DFT results

CoCl2(10-14), reaction Co* + TMEDA(g) → Co(TMEDA)* (TMEDA = tetramethylethylenediamine) at a top Co atom (originally bonded to 5 Cl), 1.49 nm² cell
functional: ωB97M-V//r²SCAN+rVV10
remark: not checked against measurements
reaction energy of the ligand's uptake: -1.84 eV

MgCl<sub>2</sub>(10-14) slab, reaction Mg(N2H4)* + N2H4(g) → Mg(N2H4)2* at a top Mg atom (originally bonded to 5 Cl), 1.56 nm² cell
functional: rev-vdW-DF2//r²SCAN+rVV10
remark: not checked against measurements
reaction energy of the ligand's uptake: -1.45 eV

a-AlF<sub>3</sub>, reaction Al(PMe3)* + PMe3(g) → Al(PMe3)2* at a top Al atom (originally bonded to 5 F), 1.39 nm² cell
functional: HSE06-D3(BJ)//r²SCAN+rVV10
remark: not checked against measurements; a state may be metastable; one site of one small amorphous model
reaction energy of the ligand's uptake: -1.18 eV

β-ZrF<sub>4</sub>(-111) surface, reaction Zr* + F* + Ga(NMe2)3(g) → Zr(NMe2)* + GaF(NMe2)2(g) at a top Zr atom (originally bonded to 6 F), 1.80 nm² cell
functional: rev-vdW-DF2//r²SCAN+rVV10
remark: not checked against measurements
reaction energy of the ligand's uptake: 0.08 eV